Simulation summary

Compound & System & Functional & Remark & Result \\
\hline
tetragonal polymorph of ZrO2 (P42/nmc) with titanium replacing 18.8% of the host cations & no applied stress, one SQS realization with cell contents Zr26Ti6O64 & r2SCAN & not checked against measurements; the tetragonal cell is distorted, and is tetragonal only on average & calculated band gap (counting any defect levels) 3.5 eV \\
amorphous HfO2 with 6.7 OH per 100 Å² of surface & reaction OH* + Si(nBu)(OH)3 → C4H11O3Si* + H2O (Si(nBu)(OH)3 = butyltrihydroxysilane), 1.19 nm² surface unit cell, gas-phase pressure of 10 Pa & transition-state theory on r2SCAN+rVV10 & this method missed its lab check on sticking probabilities; a lower path may exist; one patch of a glass that a learned potential made; with estimated vibrations & log10(r_net / s⁻¹) per site at 150 °C, competing reactions neglected 4.3; log10(r_net / s⁻¹) per site at 250 °C, competing reactions neglected 4.3; log10(r_net / s⁻¹) per site at 350 °C, competing reactions neglected 4.3; log10(r_net / s⁻¹) per site at 450 °C, competing reactions neglected 4.2 \\
gas-phase dissociative attachment (e + NbO(NH2)3 → NH2⁻ + NbO(NH2)2) & - & r2SCAN-D4//ωB97X-D3(BJ) & not checked against measurements; a structure keeps a stray imaginary mode & thermochemical onset at 0 K 3.36 eV \\
gaseous SiH2(thf) & name: dihydrido(tetrahydrofuran)silicon & PBE0-D3(BJ)//ωB97X-D3(BJ) & not checked against measurements & vertical IP 7.23 eV; AIE 6.46 eV; AEA (anion consists of loosely bound fragments) 0.55 eV; VDE (fragmented anion, loosely held together) 1.49 eV \\
polar o-ZrO2 with 6.25% of the cations replaced by Gd and 1.56% of the O sites left vacant as compensation & uniform switching through the tetragonal structure, (111) film, ε_biax = -1%, one quasirandom Zr30Gd2O63 cell & r2SCAN+rVV10 & - & average anion displacement relative to the cations 0.532 Å; effective charge of an anion over its travel -2.00 e \\
the gas-phase dissociative ionization e⁻ + POI → PI + O⁺ + 2 e⁻ & - & CCSD(T)//ωB97X-D3(BJ) & not checked against measurements & thermochemical onset at 0 K 19.73 eV \\
amorphous oxide of In and Ga in the atomic ratio 1:5 & O atom (bonded to 1 In and 2 Ga; 2.36 Å from the defect) at interstitial H (charge +1; as a hydroxyl; nearest metals In at 2.4 Å, Ga at 2.5 Å, In at 2.6 Å, Ga at 3.0 Å and Ga at 3.4 Å) & r2SCAN & not checked against measurements; a learned potential made the glass; without the cell's charged background, about 0.2 eV higher per unit of positive charge; with the core hole its sign may differ & initial-state O 1s core-level binding energy shift relative to the O average in the defect-free film 0.14 eV; defect-induced initial-state shift in the O 1s binding energy of the same atom 0.06 eV \\
amorphous SiO2 with 2.1 OSiMe3 and 2.1 OH per nm² & O atom (in C2H4O2; bonded to C, and to Si of the surface) of reacted acetic acid (turned into C3H7O2 (with CH3 from the slab, on Si)), 0.69 nm⁻² coverage & r2SCAN ΔSCF on r2SCAN+rVV10 geometries & its lab check passed, but had no case like this; one small patch, and a learned potential made the glass; the surface is metastable, as it has a lower form; other products may be lower & O 1s core-level binding energy (CLBE, from the surface's pre-adsorption vacuum level, aligned to one measured peak) 536.53 eV; ΔEB(O 1s) relative to the substrate line -1.05 eV; initial-state contribution to the substrate-referenced oxygen 1s binding-energy shift -1.02 eV; screening component of the substrate-referenced oxygen 1s binding-energy shift -0.03 eV \\
a-InGaZnO (In:Ga:Zn = 2:2:1) & O atom (bonded to 3 In and 1 Zn; 3.20 Å from the defect) at interstitial H (charge -1; as H on metal; nearest metals Zn at 1.6 Å, In at 2.0 Å, In at 3.3 Å, Ga at 3.4 Å and In at 3.6 Å) & HSE06 on r2SCAN geometries & such values missed their lab check; a learned potential made the glass; usually not the lowest form at this charge; includes a lasting rearrangement of the glass & ¹⁷O quadrupolar coupling constant C_Q -1.64 MHz \\
bare Cu(111) & tricarbonyl(trimethylenemethane)ruthenium adsorbed on a full inhibitor layer of trichloro(propyl)silane (bound by Si(nPr)Cl3 → SiC3H7Cl2* + Cl*; 2.0 per nm²), 1.48 nm² cell & r2SCAN+rVV10 & not checked against measurements & E_ads of the molecule (negative = bound) -0.56 eV \\
substitutional Cd on the B site (Cd_B) in freestanding monolayer h-BN & - & rev-vdW-DF2 & depends on the cell's size; a lower bound, as the guest's own compounds aren't counted; not checked against measurements & formation energy E_f of the neutral defect in the B-rich limit, relative to hcp Cd 8.15 eV; formation energy E_f of the neutral defect in the N-rich limit, relative to hcp Cd 5.60 eV \\
bare diamond(100), with symmetric dimers (2×1) & surface C atom (bonded to 4 C; 0.7 Å below the surface's top heavy atom; one of 16 alike) & r2SCAN ΔSCF on r2SCAN+rVV10 geometries & - & C 1s binding energy (referenced to the vacuum level, calibrated to one measured line) 290.90 eV; ΔEB(C 1s) relative to the substrate line -0.05 eV; initial-state contribution to the substrate-referenced carbon 1s binding-energy shift -0.06 eV; screening component of the substrate-referenced carbon 1s binding-energy shift 0.01 eV \\